Relaxed structures from a DFT study of NH2 adsorbed on Ru(0001) precovered with 1.3 cod per nm²

They can include metastable forms and reference structures, such as a clean host or a free molecule. Learned potentials proposed many of the starting structures, and made any amorphous part.

A slab (C16H26NRu100), relaxed in rev-vdW-DF2 with the first 50 atoms held:
143
Lattice="13.5531 0 0 -6.7765 11.7373 0 0 0 25" pbc="T T F"
Ru 0 1.565 6
Ru 2.711 1.565 6
Ru 5.421 1.565 6
Ru 8.132 1.565 6
Ru 10.842 1.565 6
Ru -1.355 3.912 6
Ru 1.355 3.912 6
Ru 4.066 3.912 6
Ru 6.777 3.912 6
Ru 9.487 3.912 6
Ru -2.711 6.26 6
Ru 0 6.26 6
Ru 2.711 6.26 6
Ru 5.421 6.26 6
Ru 8.132 6.26 6
Ru -4.066 8.607 6
Ru -1.355 8.607 6
Ru 1.355 8.607 6
Ru 4.066 8.607 6
Ru 6.776 8.607 6
Ru -5.421 10.955 6
Ru -2.711 10.955 6
Ru 0 10.955 6
Ru 2.711 10.955 6
Ru 5.421 10.955 6
Ru 1.355 0.782 8.138
Ru 4.066 0.782 8.138
Ru 6.777 0.782 8.138
Ru 9.487 0.782 8.138
Ru 12.198 0.782 8.138
Ru 0 3.13 8.138
Ru 2.711 3.13 8.138
Ru 5.421 3.13 8.138
Ru 8.132 3.13 8.138
Ru 10.843 3.13 8.138
Ru -1.355 5.477 8.138
Ru 1.355 5.477 8.138
Ru 4.066 5.477 8.138
Ru 6.777 5.477 8.138
Ru 9.487 5.477 8.138
Ru -2.711 7.825 8.138
Ru 0 7.825 8.138
Ru 2.711 7.825 8.138
Ru 5.421 7.825 8.138
Ru 8.132 7.825 8.138
Ru -4.066 10.172 8.138
Ru -1.355 10.172 8.138
Ru 1.355 10.172 8.138
Ru 4.066 10.172 8.138
Ru 6.777 10.172 8.138
Ru 0.007 1.589 10.263
Ru 2.712 1.564 10.275
Ru 5.425 1.554 10.268
Ru 8.13 1.56 10.26
Ru 10.85 1.572 10.274
Ru -1.343 3.902 10.266
Ru 1.341 3.898 10.287
Ru 4.072 3.907 10.27
Ru 6.777 3.905 10.279
Ru 9.488 3.91 10.27
Ru 0.004 6.245 10.272
Ru -2.712 6.262 10.265
Ru 2.701 6.26 10.268
Ru 5.43 6.266 10.277
Ru 8.128 6.254 10.267
Ru -4.053 8.603 10.278
Ru -1.351 8.631 10.268
Ru 1.352 8.608 10.27
Ru 4.067 8.594 10.259
Ru 6.778 8.6 10.257
Ru -5.428 10.942 10.261
Ru -2.692 10.947 10.264
Ru -0.014 10.94 10.264
Ru 5.431 10.939 10.276
Ru 2.716 10.955 10.256
Ru 12.166 0.734 12.319
Ru 1.313 0.754 12.335
Ru 6.806 0.834 12.325
Ru 9.5 0.785 12.317
Ru 5.434 3.139 12.33
Ru 8.13 3.112 12.331
Ru 4.08 5.426 12.301
Ru 6.796 5.449 12.339
Ru 1.38 5.524 12.327
Ru 9.452 5.508 12.325
Ru -2.748 7.76 12.321
Ru 8.115 7.796 12.318
Ru -4.093 10.126 12.346
Ru 6.775 10.148 12.323
Ru 1.388 10.201 12.349
Ru 4.067 10.234 12.303
Ru 4.116 0.797 12.356
Ru 2.737 3.142 12.369
Ru 10.827 3.088 12.377
Ru -1.337 5.488 12.354
Ru 0.009 7.813 12.351
Ru 2.763 7.786 12.387
Ru 5.392 7.828 12.403
Ru 0.013 3.12 12.832
Ru -1.351 10.164 12.821
N 4.07 7.779 14.055
H 3.829 0.618 14.217
H 1.486 0.825 14.19
H 10.82 3.455 14.226
H -1.601 5.425 14.175
H 0.244 8.034 14.243
H 1.409 9.975 14.19
H -4.135 10.378 14.182
C 0.761 1.73 14.341
H 2.623 2.818 14.278
C -0.854 4.512 14.322
C -2.978 10.195 14.32
C 0.258 10.177 14.323
C 1.496 2.977 14.437
C -1.59 3.266 14.383
C -0.472 8.926 14.408
C -2.246 11.445 14.387
H 4.103 6.948 14.655
H 4.082 8.611 14.653
H 12.829 0.332 14.934
H 7.499 0.425 14.92
H 0.609 5.899 14.991
H -3.453 8.23 14.969
C -0.297 1.272 15.332
C -2.852 9.078 15.344
C 0.13 11.317 15.32
C 0.165 4.957 15.361
C 12.126 2.289 15.544
C 5.461 0.04 15.551
C 1.29 3.942 15.6
C -1.407 8.614 15.574
H 5.454 1.13 15.707
H 11.176 1.749 15.681
H 2.233 4.482 15.779
H -1.404 7.528 15.755
H 0.183 1.009 16.296
H -0.351 5.204 16.311
H -3.322 9.39 16.299
H 0.613 11.032 16.277
H -1.26 2.874 16.467
H 1.094 3.347 16.51
H -0.986 9.079 16.484
H -1.73 11.323 16.468

A slab (C16H26NRu100), relaxed in rev-vdW-DF2 with the first 50 atoms held:
143
Lattice="13.5531 0 0 -6.7765 11.7373 0 0 0 25" pbc="T T F"
Ru 0 1.565 6
Ru 2.711 1.565 6
Ru 5.421 1.565 6
Ru 8.132 1.565 6
Ru 10.842 1.565 6
Ru -1.355 3.912 6
Ru 1.355 3.912 6
Ru 4.066 3.912 6
Ru 6.777 3.912 6
Ru 9.487 3.912 6
Ru -2.711 6.26 6
Ru 0 6.26 6
Ru 2.711 6.26 6
Ru 5.421 6.26 6
Ru 8.132 6.26 6
Ru -4.066 8.607 6
Ru -1.355 8.607 6
Ru 1.355 8.607 6
Ru 4.066 8.607 6
Ru 6.776 8.607 6
Ru -5.421 10.955 6
Ru -2.711 10.955 6
Ru 0 10.955 6
Ru 2.711 10.955 6
Ru 5.421 10.955 6
Ru 1.355 0.782 8.138
Ru 4.066 0.782 8.138
Ru 6.777 0.782 8.138
Ru 9.487 0.782 8.138
Ru 12.198 0.782 8.138
Ru 0 3.13 8.138
Ru 2.711 3.13 8.138
Ru 5.421 3.13 8.138
Ru 8.132 3.13 8.138
Ru 10.843 3.13 8.138
Ru -1.355 5.477 8.138
Ru 1.355 5.477 8.138
Ru 4.066 5.477 8.138
Ru 6.777 5.477 8.138
Ru 9.487 5.477 8.138
Ru -2.711 7.825 8.138
Ru 0 7.825 8.138
Ru 2.711 7.825 8.138
Ru 5.421 7.825 8.138
Ru 8.132 7.825 8.138
Ru -4.066 10.172 8.138
Ru -1.355 10.172 8.138
Ru 1.355 10.172 8.138
Ru 4.066 10.172 8.138
Ru 6.777 10.172 8.138
Ru 9.498 3.914 10.245
Ru 0.006 1.577 10.269
Ru 2.733 1.554 10.261
Ru 5.399 1.554 10.271
Ru 8.125 1.575 10.279
Ru 10.844 1.56 10.264
Ru -1.361 3.922 10.257
Ru 1.34 3.923 10.257
Ru 4.073 3.903 10.266
Ru 6.79 3.917 10.282
Ru -2.716 6.253 10.281
Ru -0.005 6.26 10.286
Ru 2.706 6.269 10.271
Ru 5.429 6.268 10.27
Ru 8.144 6.258 10.288
Ru -4.069 8.613 10.284
Ru -1.351 8.606 10.27
Ru 1.351 8.602 10.275
Ru 4.064 8.603 10.269
Ru 6.782 8.6 10.267
Ru 5.423 10.95 10.268
Ru -5.417 10.967 10.276
Ru -2.708 10.979 10.264
Ru 0.001 10.968 10.269
Ru 2.713 10.953 10.27
Ru 1.285 0.777 12.326
Ru 6.857 0.775 12.33
Ru 9.474 0.758 12.324
Ru 12.225 0.775 12.324
Ru -0.006 3.128 12.305
Ru 8.147 3.135 12.347
Ru 10.867 3.106 12.327
Ru 4.074 5.442 12.293
Ru 1.398 5.456 12.319
Ru 6.744 5.49 12.324
Ru -2.73 7.824 12.314
Ru 0.041 7.834 12.334
Ru 8.089 7.848 12.33
Ru 1.38 10.187 12.321
Ru 4.069 10.236 12.314
Ru 6.766 10.183 12.324
Ru 2.686 3.15 12.355
Ru 5.45 3.138 12.372
Ru 2.747 7.824 12.413
Ru 5.401 7.819 12.41
Ru -4.119 10.193 12.371
Ru -1.291 10.188 12.352
Ru -1.315 5.513 12.486
Ru 9.474 5.5 12.469
Ru 4.074 0.78 12.823
N 4.077 7.819 14.056
H 10.949 2.671 14.205
H 2.866 3.28 14.199
H -1.488 10.011 14.173
H -3.817 10.053 14.225
C 3.261 2.179 14.328
H 5.137 3.229 14.253
H 8.49 3.638 14.348
C 9.411 4.298 14.316
H -2.84 8.106 14.267
C -1.916 11.103 14.32
C 4.71 2.164 14.41
C -1.258 6.564 14.409
C -3.365 11.113 14.391
H -0.353 7.223 14.453
C -0.926 5.178 14.61
C 9.073 5.671 14.602
H 0.157 5.011 14.721
H 7.99 5.828 14.72
H 4.076 6.99 14.659
H 4.079 8.653 14.651
H 1.311 1.589 14.937
C 10.58 3.518 14.891
C -2.447 7.309 14.981
H 0.024 11.662 14.978
C 5.765 0.027 15.349
C 2.341 1.5 15.329
C -1.718 4.192 15.454
C -3.694 6.598 15.514
C 2.667 0.017 15.559
C 5.451 1.512 15.575
H 6.394 2.057 15.741
H 10.162 2.872 15.691
H -1.032 3.36 15.691
H -5.048 11.202 15.725
H 9.167 7.408 15.807
H -2.058 7.96 15.792
H 2.356 2.057 16.288
H -1.055 11.203 16.304
H -1.959 4.658 16.426
H 4.845 1.65 16.488
H -3.445 6.072 16.453
H -3.501 11.625 16.472

A slab (C16H26NRu100), relaxed in rev-vdW-DF2 with the first 50 atoms held:
143
Lattice="13.5531 0 0 -6.7765 11.7373 0 0 0 25" pbc="T T F"
Ru 0 1.565 6
Ru 2.711 1.565 6
Ru 5.421 1.565 6
Ru 8.132 1.565 6
Ru 10.842 1.565 6
Ru -1.355 3.912 6
Ru 1.355 3.912 6
Ru 4.066 3.912 6
Ru 6.777 3.912 6
Ru 9.487 3.912 6
Ru -2.711 6.26 6
Ru 0 6.26 6
Ru 2.711 6.26 6
Ru 5.421 6.26 6
Ru 8.132 6.26 6
Ru -4.066 8.607 6
Ru -1.355 8.607 6
Ru 1.355 8.607 6
Ru 4.066 8.607 6
Ru 6.776 8.607 6
Ru -5.421 10.955 6
Ru -2.711 10.955 6
Ru 0 10.955 6
Ru 2.711 10.955 6
Ru 5.421 10.955 6
Ru 1.355 0.782 8.138
Ru 4.066 0.782 8.138
Ru 6.777 0.782 8.138
Ru 9.487 0.782 8.138
Ru 12.198 0.782 8.138
Ru 0 3.13 8.138
Ru 2.711 3.13 8.138
Ru 5.421 3.13 8.138
Ru 8.132 3.13 8.138
Ru 10.843 3.13 8.138
Ru -1.355 5.477 8.138
Ru 1.355 5.477 8.138
Ru 4.066 5.477 8.138
Ru 6.777 5.477 8.138
Ru 9.487 5.477 8.138
Ru -2.711 7.825 8.138
Ru 0 7.825 8.138
Ru 2.711 7.825 8.138
Ru 5.421 7.825 8.138
Ru 8.132 7.825 8.138
Ru -4.066 10.172 8.138
Ru -1.355 10.172 8.138
Ru 1.355 10.172 8.138
Ru 4.066 10.172 8.138
Ru 6.777 10.172 8.138
Ru -0.018 1.549 10.263
Ru 2.719 1.572 10.262
Ru 5.431 1.551 10.271
Ru 8.129 1.563 10.265
Ru 10.86 1.561 10.264
Ru -1.353 3.903 10.278
Ru 1.367 3.911 10.281
Ru 4.067 3.908 10.264
Ru 6.781 3.917 10.271
Ru 9.49 3.913 10.27
Ru 0.003 6.249 10.257
Ru -2.704 6.261 10.264
Ru 2.706 6.269 10.262
Ru 5.434 6.264 10.271
Ru 8.139 6.263 10.275
Ru -4.057 8.605 10.276
Ru -1.351 8.624 10.266
Ru 1.349 8.604 10.268
Ru 4.071 8.6 10.271
Ru 6.785 8.595 10.275
Ru -5.42 10.949 10.275
Ru -2.695 10.94 10.263
Ru -0.018 10.936 10.266
Ru 2.721 10.956 10.269
Ru 5.429 10.969 10.275
Ru 1.351 0.815 12.334
Ru 4.093 0.82 12.345
Ru 6.819 0.837 12.322
Ru 2.742 3.143 12.325
Ru 5.445 3.143 12.323
Ru 8.087 3.144 12.323
Ru 0.033 3.187 12.323
Ru 4.066 5.417 12.299
Ru -1.346 5.464 12.321
Ru 1.338 5.457 12.326
Ru 6.804 5.464 12.336
Ru 9.506 5.485 12.334
Ru -2.749 7.773 12.327
Ru 8.121 7.808 12.33
Ru 1.367 10.182 12.345
Ru 4.036 10.178 12.299
Ru 9.486 0.764 12.355
Ru 10.873 3.171 12.376
Ru 0.013 7.779 12.352
Ru 2.779 7.816 12.378
Ru 5.395 7.789 12.396
Ru -4.057 10.115 12.358
Ru 6.792 10.157 12.36
Ru 12.209 0.789 12.837
Ru -1.343 10.17 12.82
N 4.075 7.743 14.055
H 1.388 0.644 14.183
H 3.856 0.73 14.179
H 9.42 1.042 14.182
H 10.563 3.004 14.226
H 0.208 7.867 14.193
H 1.291 9.857 14.24
H -4.044 10.452 14.221
C 0.24 0.823 14.337
C 10.578 0.848 14.331
C -0.549 8.76 14.321
H 6.993 10.399 14.285
C -2.185 11.556 14.321
C 11.296 2.106 14.384
C 0.162 10.022 14.411
C -2.904 10.299 14.387
C 6.301 11.301 14.442
H 4.07 6.898 14.636
H 4.087 8.555 14.68
H 0.727 2.803 14.937
H -2.045 7.367 14.906
H 6.056 1.211 14.972
H 3.315 10.642 15.024
C 5.619 0.268 15.347
C 0.117 1.969 15.33
C -1.605 8.298 15.312
C 3.926 11.491 15.381
C -1.324 2.454 15.54
C -2.722 9.324 15.548
C -0.037 10.983 15.579
C 5.369 11.024 15.618
H -1.319 3.548 15.668
H -3.67 8.787 15.711
H 5.383 9.944 15.838
H 0.905 11.521 15.766
H 10.241 0.089 16.332
H 5.112 0.52 16.3
H 0.579 1.679 16.296
H -1.122 8.015 16.268
H 11.804 2.031 16.468
H -2.528 9.908 16.465
H -0.235 10.384 16.486
H 5.79 11.517 16.512

A slab (C16H26NRu100), relaxed in rev-vdW-DF2 with the first 50 atoms held:
143
Lattice="13.5531 0 0 -6.7765 11.7373 0 0 0 25" pbc="T T F"
Ru 0 1.565 6
Ru 2.711 1.565 6
Ru 5.421 1.565 6
Ru 8.132 1.565 6
Ru 10.842 1.565 6
Ru -1.355 3.912 6
Ru 1.355 3.912 6
Ru 4.066 3.912 6
Ru 6.777 3.912 6
Ru 9.487 3.912 6
Ru -2.711 6.26 6
Ru 0 6.26 6
Ru 2.711 6.26 6
Ru 5.421 6.26 6
Ru 8.132 6.26 6
Ru -4.066 8.607 6
Ru -1.355 8.607 6
Ru 1.355 8.607 6
Ru 4.066 8.607 6
Ru 6.776 8.607 6
Ru -5.421 10.955 6
Ru -2.711 10.955 6
Ru 0 10.955 6
Ru 2.711 10.955 6
Ru 5.421 10.955 6
Ru 1.355 0.782 8.138
Ru 4.066 0.782 8.138
Ru 6.777 0.782 8.138
Ru 9.487 0.782 8.138
Ru 12.198 0.782 8.138
Ru 0 3.13 8.138
Ru 2.711 3.13 8.138
Ru 5.421 3.13 8.138
Ru 8.132 3.13 8.138
Ru 10.843 3.13 8.138
Ru -1.355 5.477 8.138
Ru 1.355 5.477 8.138
Ru 4.066 5.477 8.138
Ru 6.777 5.477 8.138
Ru 9.487 5.477 8.138
Ru -2.711 7.825 8.138
Ru 0 7.825 8.138
Ru 2.711 7.825 8.138
Ru 5.421 7.825 8.138
Ru 8.132 7.825 8.138
Ru -4.066 10.172 8.138
Ru -1.355 10.172 8.138
Ru 1.355 10.172 8.138
Ru 4.066 10.172 8.138
Ru 6.777 10.172 8.138
Ru -0.014 1.579 10.25
Ru 8.14 1.568 10.243
Ru 2.716 1.559 10.266
Ru 5.439 1.566 10.277
Ru 10.838 1.579 10.254
Ru -1.36 3.912 10.289
Ru 1.36 3.91 10.273
Ru 4.065 3.902 10.269
Ru 6.79 3.91 10.292
Ru 9.482 3.905 10.28
Ru -2.704 6.262 10.267
Ru -0.001 6.26 10.279
Ru 2.701 6.272 10.273
Ru 5.432 6.266 10.274
Ru 8.126 6.27 10.277
Ru -4.062 8.631 10.268
Ru -1.357 8.615 10.273
Ru 1.355 8.605 10.264
Ru 4.066 8.597 10.267
Ru 6.786 8.617 10.274
Ru -5.4 10.948 10.263
Ru -2.734 10.949 10.274
Ru 2.707 10.94 10.265
Ru -0.004 10.965 10.28
Ru 5.43 10.959 10.267
Ru 6.804 0.77 12.35
Ru 9.511 0.756 12.325
Ru 12.189 0.774 12.303
Ru 0.054 3.126 12.316
Ru 5.383 3.148 12.319
Ru 2.715 3.152 12.329
Ru 4.068 5.419 12.299
Ru -1.32 5.486 12.34
Ru 1.353 5.464 12.339
Ru 6.754 5.493 12.33
Ru 9.465 5.481 12.311
Ru 0.044 7.826 12.327
Ru -1.279 10.169 12.326
Ru 1.334 10.156 12.322
Ru 4.096 10.219 12.3
Ru 6.713 10.191 12.32
Ru 1.324 0.797 12.354
Ru 4.097 0.789 12.371
Ru -2.651 7.843 12.351
Ru 2.736 7.824 12.41
Ru 5.373 7.819 12.404
Ru 8.081 7.843 12.365
Ru 8.116 3.156 12.466
Ru 10.88 3.168 12.477
Ru -4.055 10.176 12.826
N 4.056 7.779 14.058
H 9.586 0.352 14.22
H 3.784 0.905 14.246
H 1.515 0.95 14.193
H -2.841 7.681 14.179
H 8.381 7.724 14.232
C 8.055 1.978 14.324
H 9.38 5.792 14.25
C -3.269 8.77 14.325
C -4.865 11.584 14.324
H 7.134 1.322 14.36
C 10.952 4.236 14.388
H -1.691 4.893 14.431
C -4.718 8.78 14.398
C -3.416 11.572 14.402
C 11.28 2.849 14.598
C 7.723 3.355 14.598
H -1.191 2.682 14.712
H 6.641 3.518 14.718
H 4.035 6.945 14.654
H 4.048 8.609 14.659
C 9.224 1.202 14.902
C 9.767 4.987 14.961
H -1.327 9.337 14.967
H 6.742 11.009 14.953
C -2.36 9.438 15.345
C -5.779 10.912 15.336
C 10.484 1.876 15.454
C 8.517 4.286 15.499
C 8.093 9.428 15.565
C -2.675 10.924 15.568
H 8.807 0.566 15.712
H 11.168 1.043 15.697
H 7.153 8.878 15.731
H -1.733 11.47 15.734
H 7.83 5.102 15.787
H 10.162 5.638 15.77
H -2.395 8.88 16.303
H -5.748 11.472 16.293
H 10.25 2.354 16.422
H 8.765 3.766 16.442
H -4.853 9.295 16.478
H -3.281 11.063 16.481

A slab (C16H24Ru100), relaxed in rev-vdW-DF2 with the first 50 atoms held:
140
Lattice="13.5531 0 0 -6.7765 11.7373 0 0 0 25" pbc="T T F"
Ru 0 1.565 6
Ru 2.711 1.565 6
Ru 5.421 1.565 6
Ru 8.132 1.565 6
Ru 10.842 1.565 6
Ru -1.355 3.912 6
Ru 1.355 3.912 6
Ru 4.066 3.912 6
Ru 6.777 3.912 6
Ru 9.487 3.912 6
Ru -2.711 6.26 6
Ru 0 6.26 6
Ru 2.711 6.26 6
Ru 5.421 6.26 6
Ru 8.132 6.26 6
Ru -4.066 8.607 6
Ru -1.355 8.607 6
Ru 1.355 8.607 6
Ru 4.066 8.607 6
Ru 6.776 8.607 6
Ru -5.421 10.955 6
Ru -2.711 10.955 6
Ru 0 10.955 6
Ru 2.711 10.955 6
Ru 5.421 10.955 6
Ru 1.355 0.782 8.138
Ru 4.066 0.782 8.138
Ru 6.777 0.782 8.138
Ru 9.487 0.782 8.138
Ru 12.198 0.782 8.138
Ru 0 3.13 8.138
Ru 2.711 3.13 8.138
Ru 5.421 3.13 8.138
Ru 8.132 3.13 8.138
Ru 10.843 3.13 8.138
Ru -1.355 5.477 8.138
Ru 1.355 5.477 8.138
Ru 4.066 5.477 8.138
Ru 6.777 5.477 8.138
Ru 9.487 5.477 8.138
Ru -2.711 7.825 8.138
Ru 0 7.825 8.138
Ru 2.711 7.825 8.138
Ru 5.421 7.825 8.138
Ru 8.132 7.825 8.138
Ru -4.066 10.172 8.138
Ru -1.355 10.172 8.138
Ru 1.355 10.172 8.138
Ru 4.066 10.172 8.138
Ru 6.777 10.172 8.138
Ru 8.141 1.567 10.244
Ru -0.017 1.577 10.253
Ru 2.717 1.564 10.268
Ru 5.436 1.57 10.28
Ru 10.838 1.576 10.257
Ru -1.36 3.913 10.289
Ru 1.36 3.912 10.271
Ru 4.064 3.913 10.271
Ru 6.788 3.912 10.29
Ru 9.482 3.907 10.28
Ru -2.705 6.263 10.266
Ru 0 6.26 10.28
Ru 2.708 6.265 10.274
Ru 5.421 6.259 10.272
Ru 8.127 6.27 10.28
Ru -4.063 8.633 10.264
Ru -1.356 8.619 10.27
Ru 1.362 8.609 10.273
Ru 4.065 8.606 10.27
Ru 6.782 8.62 10.277
Ru -5.399 10.949 10.264
Ru -2.734 10.949 10.273
Ru 2.711 10.946 10.266
Ru -0.005 10.962 10.28
Ru 5.425 10.965 10.27
Ru 6.796 0.781 12.349
Ru 9.511 0.756 12.327
Ru 12.188 0.775 12.306
Ru 0.05 3.124 12.317
Ru 2.717 3.159 12.329
Ru 5.379 3.159 12.321
Ru -1.322 5.489 12.338
Ru 1.363 5.478 12.338
Ru 4.069 5.477 12.336
Ru 6.742 5.504 12.329
Ru 9.466 5.481 12.313
Ru 0.033 7.831 12.329
Ru 2.715 7.833 12.34
Ru 5.404 7.826 12.33
Ru 1.341 10.145 12.326
Ru -1.279 10.172 12.328
Ru 4.094 10.164 12.325
Ru 6.71 10.175 12.325
Ru 1.329 0.807 12.355
Ru 4.095 0.794 12.372
Ru -2.651 7.846 12.352
Ru 8.083 7.851 12.371
Ru 8.118 3.154 12.462
Ru 10.881 3.168 12.478
Ru -4.057 10.18 12.824
H 9.599 0.329 14.2
H 3.782 0.904 14.247
H 1.512 0.953 14.194
H -2.841 7.679 14.177
H 8.383 7.722 14.231
H 7.135 1.293 14.344
C 8.056 1.955 14.308
H 9.351 5.772 14.254
C -3.269 8.77 14.322
C -4.869 11.587 14.324
C 10.938 4.229 14.396
H -1.711 4.891 14.441
C -4.717 8.78 14.396
C -3.42 11.572 14.403
C 11.274 2.844 14.601
C 7.715 3.328 14.595
H -1.197 2.684 14.72
H 6.632 3.481 14.716
C 9.228 1.179 14.883
H 6.736 11.001 14.944
C 9.746 4.972 14.966
H -1.326 9.339 14.967
C -2.361 9.438 15.344
C -5.785 10.91 15.331
C 10.482 1.857 15.444
C 8.502 4.259 15.502
C 8.091 9.427 15.562
C -2.678 10.923 15.568
H 8.812 0.532 15.684
H 11.17 1.026 15.682
H 7.152 8.877 15.727
H -1.736 11.47 15.736
H 7.809 5.066 15.796
H 10.135 5.626 15.775
H -2.395 8.879 16.3
H -5.763 11.469 16.288
H 10.24 2.323 16.416
H 8.755 3.735 16.44
H -4.855 9.297 16.475
H -3.284 11.06 16.481
